First-principles data

We ran HSE06-D3(BJ)//r2SCAN+rVV10 with a CCSD(T) cluster correction on the etch step (*O)SiF3 + HF(g) + NH3(g) → *OH + NH3(g) + SiF4(g) (HF breaking the last Si-O back bond, with NH3 as the proton's relay) on (101) surface of α-cristobalite SiO$_2$ with a single-silanol density of 4.9 nm⁻² (1.63 nm² slab model) (remark: r2SCAN+rVV10 missed its lab check on barriers; a barrierless path may exist; a higher saddle may lie on the way; a lower path may exist; the saddle covers only a later part of the step) and found that its transition-state energy relative to the separated reactants is -0.91 eV.
We ran r2SCAN with semicore states on an In atom (bonded to 5 O at 2.12 to 2.19 Å) in amorphous indium-zinc oxide (1:1 In:Zn) (defect-free, melt-quenched sample 7) (remark: such values missed their lab check, which had only other elements; a learned potential made the glass) and found that its C_Q(¹¹⁵In) is 202 MHz.
We ran hybrid DFT (HSE06) on a vacancy of Cd in zinc-blende CdTe (F-43m) (in its lowest form at each charge) (remark: not checked against measurements) and found that its relaxation volume of the defect with charge -2, electron chemical potential at the VBM is -28.7 Å³, its relaxation volume at charge -2, Fermi level at the bottom of the conduction band is -56.2 Å³, its dΔE_f/dε for (001) in-plane biaxial strain (positive in tension), q = -2, ε$_F$ = 0 at the VBM is 50 meV/% and its linear coefficient of E$_f$(ε) for uniaxial stress in the [110] direction, ε > 0 in tension, charge state -2, ε$_F$ at the VBM is 25 meV/%.
We ran RPBE on rescaled PBEsol geometries on a self-supporting film (orientation (111), thickness 2.2 nm) of nickel (Ni) (Fm$\bar{3}$m, no. 225) (11-atomic-layer film with current flowing along [10$\bar{1}$] at 300 K) (remark: not checked against measurements) and found that its conductance per unit width in the ballistic limit (Fermi energy shifted by -0.2 eV) is 44.3 G₀/nm, its conductance per unit width in the ballistic limit (Fermi energy shifted by -0.1 eV) is 44.2 G₀/nm, its conductance per unit width in the ballistic limit (Fermi energy shifted by +0.1 eV) is 45.9 G₀/nm and its conductance per unit width in the ballistic limit (Fermi energy shifted by +0.2 eV) is 41.3 G₀/nm.
When an O atom (bonded to 3 In and 1 Ga at 1.91 to 2.38 Å) in amorphous indium-gallium oxide (2:1 In:Ga) (defect-free, melt-quenched sample 5) is calculated with LAK on r2SCAN geometries (remark: such values missed their lab check; a learned potential made the glass), the ¹⁷O NMR quadrupolar coupling parameter C_Q is -2.15 MHz.
We ran PBEsol on HSE06 geometries on an O–Cl defect pair (O$_\text{i}$–Cl$_\text{O}$) in m-zirconium(IV) oxide (charge -2, spin 1/2, on the O site with 3 Zr at a mean 2.09 Å, about C1 symmetry, nucleus: O with 3 Zr at 2.10 to 2.19 Å and 1 O at 2.37 Å, part of the defect, 3.4 Å from the atom with the most spin) and found that its ¹⁷O Fermi contact term is -2.80 MHz, its ¹⁷O anisotropic hfi parameter (A∥ − a)/2 is -0.76 MHz, its ¹⁷O quadrupole coupling constant is -1.58 MHz and its net spin within the atom's Voronoi cell is 0.008 electrons.
We ran PBEsol ΔSCF on HSE06 geometries on an N atom (bonded to 3 Si at 1.76 to 1.77 Å; 3.4 Å from the defect's centre; 0.7 Å into the amorphous Si3N4 from the interface) at an N vacancy (charge 0; spin moment 1 μB; 1.2 Å into the amorphous Si3N4 from the interface) in a stack of Si$_3$N$_4$-on-silicon system with (111) substrate orientation (remark: atoms' shifts narrowly missed their lab check; one small model of the interface; the mean of any spin-split line) and found that its N 1s core-level shift with respect to the mean binding energy in the interior of a-Si$_3$N$_4$ without the defect is -0.42 eV.
When the reaction Pt(CH3)2(cod)(g) + CH3CH2OH(g) → Pt(s) + cod(g) + CH3CHO(g) + 2 CH4(g) (cod: 1,5-cyclooctadiene) is calculated with ωB97M(2) with measured sublimation enthalpies (remark: the same calculation in ωB97M-V missed its lab check), the reaction enthalpy ΔH at T = 298 K is -1.00 eV.
When the gas-phase ligand-exchange reaction WH$_2$Cl$_3$ + BH$_3$ → WH$_3$Cl$_2$ + BH$_2$Cl is calculated with collision-limit rate theory on PBE0-D3(BJ)//ωB97X-D3(BJ) (remark: not checked against measurements; no saddle was found, and the real rate may be far lower; a structure keeps a stray imaginary mode; strong spin-orbit coupling is left out), the base-10 logarithm of an upper limit to the limiting high-pressure rate constant k$_∞$ in cm³ molecule⁻¹ s⁻¹ at 100 °C is -9.9, the base-10 logarithm of an upper limit to the limiting high-pressure rate constant k$_∞$ in cm³ molecule⁻¹ s⁻¹ at 200 °C is -9.7, the base-10 logarithm of an upper limit to the limiting high-pressure rate constant k$_∞$ in cm³ molecule⁻¹ s⁻¹ at 300 °C is -9.6 and the base-10 logarithm of an upper limit to the limiting high-pressure rate constant k$_∞$ in cm³ molecule⁻¹ s⁻¹ at 400 °C is -9.5.
When Sn migration by the interstitial mechanism in NbC (Fm-3m) is calculated with DFT (r2SCAN) (remark: not checked against measurements), the migration energy for three-dimensional diffusion is 3.74 eV, the dissolution energy of Sn at the rate-limiting saddle point (reference: bulk tin) is 15.10 eV, the true interstitial energy above the ground-state configuration on a host lattice site is 2.07 eV and the activation energy for migration as a true interstitial, with no stop on a host atom's site is 1.67 eV.
When a Zr–Si defect pair (Zr$_\text{Y}$–Si$_\text{Y}$) in C-type yttrium sesquioxide (charge +1, spin 1/2, on the Y site with 6 O at a mean 2.28 Å and the Y site with 6 O at a mean 2.28 Å, about C1 symmetry, nucleus: Y with 6 O at 2.21 to 2.66 Å, 3.98 Å from the atom with the most spin) is calculated with DD-PBE0 on HSE06 geometries (remark: this charge is never the stable one), the net spin within the atom's Voronoi cell is 0.124 electrons.
When wurtzite Al0.75Sc0.25N with O on 6.25% of the anion sites and compensating vacancies on 2.08% of the cation sites ((0001) film at +3% biaxial strain, one quasi-random Al35Sc12N45O3 cell, uniform polarization reversal through the layered hexagonal structure) is calculated with DFT (LDA), the P$_s$ = ΔP/2 along the c axis is 91.1 μC/cm2.
When 1L-NbOI$_2$ (NbOI$_2$-type) (-2% uniaxial strain along the halogen-bridged axis, other axis clamped, relaxed from a polar start) is calculated with DFT-PBEsol (remark: not checked against measurements), the 2D stress along the metal–oxygen chain axis (tensile positive) is -0.11 N/m and the σ^2D along the halogen-bridged axis (positive if tensile) is -1.43 N/m.
When a Hf-for-In substitution (Hf$_\text{In}$) in wurtzite indium mononitride (charge state +1, free-carrier scattering neglected, defect concentration 1 × 10²⁰ cm⁻³, directionally averaged) is calculated with HSE06 (partly with r2SCAN force constants) + T-matrix and Boltzmann transport (remark: the same calculation in r2SCAN missed its lab check on dopants that give free carriers; the defect's scattering is probably a little low), the LTC at room temperature with the defect modelled solely by changes in interatomic force constants is 98.7 W/m-K.
We ran DFT-PBEsol on La/Cl co-substituted tetragonal ZrO$_2$ of space group P42/nmc, with La on 6.25% of cation sites and Cl on 3.12% of anion sites (relaxed lattice parameters and positions (zero stress), one Zr$_{30}$La$_2$O$_{62}$Cl$_2$ SQS, no configurational averaging) (remark: not checked against measurements; the tetragonal cell is distorted, and is tetragonal only on average) and found that its average ion-clamped dielectric constant ε$_∞$ is 5.50.
When a N–B defect pair (N$_\text{i}$–B$_\text{Ga}$) in hexagonal gallium mononitride (charge -1, Cs symmetry, local vibrational mode: the 7th highest of 10, mostly of atoms other than the defect's B and N, in a phonon gap) is calculated with DFT (r2SCAN) (remark: its lab check passed, but had no case like this), the change in harmonic wavenumber when the defect's boron-11 atom is replaced by boron-10 is 3.0 cm-1 and the harmonic wavenumber shift Δν for ¹⁵N-for-¹⁴N substitution at the defect's nitrogen atom is -0.4 cm-1.
We ran rev-vdW-DF2 on the band of the antisymmetric Mo-F stretch of F bonded to Mo (one mode per cell) at the reacting site after the step O-H* + O-MoF5* → (O)2MoF4* + HF (earlier: MoF6 binds at O-H and loses F as HF) on OH-terminated α-Al$_2$O$_3$(0001) with 15.3 bridging OH nm⁻² (A$_{cell}$ = 1.4 nm²) (remark: not checked against measurements; the product may have lower forms; less sure, as it couples to atoms that were held) and found that its per-cell infrared absorption intensity for light polarized normal to the surface is 0.1 km/mol.
We ran DFT (r2SCAN) on an O atom (bonded to 2 In and 1 Ga; 3.55 Å from the defect) at an O vacancy (charge +2; the missing O was bonded to 1 In and 2 Ga; nearest metals Ga at 1.7 Å, In at 2.3 Å, Ga at 2.9 Å, Ga at 3.0 Å and In at 3.5 Å) in amorphous In-Ga-Zn oxide (In:Ga:Zn = 3:2:1) (remark: not checked against measurements; a learned potential made the glass; without the cell's charged background, about 0.2 eV higher per unit of positive charge; with the core hole its sign may differ) and found that its initial-state oxygen 1s core-electron binding energy minus its mean value in the film without defects is 0.02 eV and its change in the atom's initial-state O 1s binding energy on introducing the defect is -0.16 eV.
We ran r2SCAN with half a core hole on an O atom (neighbours Ga at 1.81 Å (which has 4 O), Ga at 1.86 Å (4 O), Zn at 2.00 Å (4 O)) in low-density amorphous InGaZnO$_4$ (5.24 g/cm³) (melt-quench model no. 8, without defects, 1 eV smearing, energy calibration from the experimental ZnO peak position) (remark: such values missed their lab check; a learned potential made the glass) and found that its rising-edge energy at 0.25 Mb in the O K-edge absorption spectrum is 532.91 eV, its O K-edge XAS intensity-weighted average energy (IWAE, 528–548 eV) is 539.19 eV, its O K-edge XAS peak position (1st of 2 peaks) is 535.5 eV and its O K-edge XAS peak position (peak 2 of 2) is 538.9 eV.
We ran transition-state theory with Eckart tunneling on CCSD(T)//ωB97X-D3(BJ) on the gas-phase ligand-exchange reaction InCl$_3$ + BBr$_3$ → InBrCl$_2$ + BBr$_2$Cl (remark: not checked against measurements; overstated, as the saddle lies below the reactants; its basis overbinds saddles with such heavy atoms, so the barrier is probably too low) and found that its log10 k at 100 °C (high-pressure limit, k in cm³ molecule⁻¹ s⁻¹) is -11.5, its log10 k at 200 °C (high-pressure limit, k in cm³ molecule⁻¹ s⁻¹) is -12.2, its log10 k at 300 °C (high-pressure limit, k in cm³ molecule⁻¹ s⁻¹) is -12.7 and its log10 k at 400 °C (high-pressure limit, k in cm³ molecule⁻¹ s⁻¹) is -13.0.
We ran r2SCAN on r2SCAN+rVV10 geometries on the reaction Si-CH3 + H2S → Si-SH + CH4 of one molecule with one Si-CH3 bond in amorphous porous organosilicate (SiCOH) with a 2:3 molar ratio of methyl groups to silicon (Si$_{27}$C$_{18}$O$_{45}$H$_{54}$ structural model) (mean from a sample of 3 typical bonds) (remark: the same calculation in r2SCAN+rVV10 missed its lab check on reaction energies; the glass is a bond-switching model) and found that its net reaction energy (zero at infinitely separated molecule and glass, byproduct evolved as free gas, exothermic negative) is -0.61 eV.
When an O atom (bonded to W, and to 3 Mo of the surface) of intact adsorbed WOCl4 on adsorbate-free Mo (110) facet (adsorbed at a surface density of 0.89 × 10¹⁴ per cm²) is calculated with r2SCAN on r2SCAN+rVV10 geometries (remark: partly dissociated, with a bond stretched by over 18%; at best metastable, as a reacted form is lower), the ground-state partial charge on O from Bader analysis is -1.14 e, the Bader charge of O with the core hole (hole charge included) is -0.78 e and the Bader electron gain ΔN of the adsorbate in response to core ionization (overestimates the transferred charge) is 0.75.
When interstitial H next to interstitial H in β-Si3N4 (P63/m) (net spin 0 μB at charge +2 and 1 μB at charge +1) is calculated with r2SCAN + one-dimensional multiphonon theory with HSE06 coupling (remark: one charge is never the lowest (negative U); the pair isn't bound at some charges; one vibration describes it poorly; such values missed their lab check badly, and real capture can be far faster), the direct non-radiative multiphonon capture cross-section for holes at room temperature, defect initially in charge state +1 is 3.3e-21 cm².
When antisite N on the B sublattice (N$_\text{B}$) in c-boron nitride (spin magnetic moments of 1 and 0 μB in charge states -1 and -2, respectively, metastable in charge state -2) is calculated with DD-r2SCAN, the (2−/−) charge transition level above the VBM is 5.86 eV and the (2−/−) charge transition level below the CBM is 0.82 eV.
We ran hybrid DFT (HSE06) on a Br-for-O substitution (Br$_\text{O}$) in tausonite (strontium titanium trioxide) and found that its shortest Br–Ti bond length, q = +1 is 2.38 Å and its Br off-site displacement, q = +1 is 0.35 Å.
We ran LAK on r2SCAN geometries on a Zn atom (bonded to 4 O at 1.95 to 2.07 Å) (the lower in coupling of 2 such) in amorphous indium-zinc oxide (1:2 In:Zn) (defect-free, melt-quenched sample 6) (remark: such values missed their lab check; a learned potential made the glass; the sign means little, as η is near 1) and found that its ⁶⁷Zn NMR quadrupolar coupling parameter C_Q is 16.3 MHz.
When the ligand transfer F* + HCl → Cl* + HF, which hands Cl to a top In atom (originally bonded to 3 O and 3 F) on fluorine-terminated bixbyite-type In$_2$O$_3$(111) with a F surface density of 3.4 nm⁻² (A = 1.78 nm² per surface cell) is calculated with transition-state theory on ωB97M-V//r2SCAN+rVV10 (remark: r2SCAN+rVV10 missed its lab check on barriers; a barrierless path may exist; the reagent may bind far more strongly at the surface's O), the log10 of the unimolecular rate constant in s⁻¹ at 150 °C, adsorbed state to transition state is 6.8 and the log10 of the unimolecular rate constant in s⁻¹ at 250 °C, adsorbed state to transition state is 7.7.
When the first intermediate in the aqueous cleavage of the Si-Si bond of SiH3-SiH3 (a cluster model of silicon) by F⁻ (4 further explicit waters, etchant at 1 mol/L, associative path; at this point: adduct) is calculated with B3LYP-D4/C-PCM, the Si–Si(leaving group) distance is 2.348 Å, the length of the new Si-F bond is 1.908 Å and the angle subtended at the central atom by the added group and the leaving group is 91 deg.
We ran ωB97X-D3(BJ) on the precursor complex in the gas-phase ligand metathesis of Pt(CH$_3$)$_2$(CO)$_2$ with AlH$_3$ giving PtH(CH$_3$)(CO)$_2$ and AlH$_2$(CH$_3$) (singlet state) and found that its Al–C separation for the bond created by the reaction is 3.18 Å and its MBO(Al–C) for the bond formed during the reaction is 0.07.
We ran DFT (r2SCAN) on a single W impurity atom in a borosilicate glass of composition four B to 15 Si (defect charge +2, E$_F$ at mid-gap, mean over cells (lowest-energy site in each)) (remark: not checked against measurements; the glass is a bond-switching model) and found that its heat of solution relative to bulk W is 7.43 eV and its formation energy with μ_W set to the energy of an isolated W atom is -0.49 eV.
When wurtzite ZnO with Ce on 2.08% of the cation sites and compensating vacancies on 2.08% of the cation sites (stress-free, one quasi-random Zn46CeO48 cell, single domain) is calculated with r2SCAN+rVV10 (remark: this method missed its lab check), the piezoelectric modulus d$_{33}$ is 12.6 pm/V, the piezoelectric modulus d$_{31}$ is -5.9 pm/V, the piezoelectric modulus d$_{15}$ is -11.2 pm/V and the effective thin-film piezoelectric constant d33,f, clamped in plane, along c is 6.73 pm/V.
When the reaction 2 HfSi(s) + SiH2Cl2(g) → 3/2 HfSi2(s) + 1/2 HfCl4(g) + H2(g) is calculated with RPBE//rev-vdW-DF2 (remark: this method missed its lab check, putting depositions too far uphill), the reaction energy (electronic) is -0.59 eV, the Gibbs free energy change at 200 °C for gaseous reactants and products each at 1 bar is -0.87 eV, the Gibbs free energy change at 300 °C for gaseous reactants and products each at 1 bar is -0.92 eV and the Gibbs free energy change at 400 °C for gaseous reactants and products each at 1 bar is -0.97 eV.